Simulation summary

AuV₂O₆ (P1̄) by r2SCAN+U => mass-specific isochoric heat capacity at 298 K 0.420 J/(g K)
SrGeS₂ (Pmc2₁) by r²SCAN => mass-specific isochoric heat capacity at 298 K 0.416 J/(g K)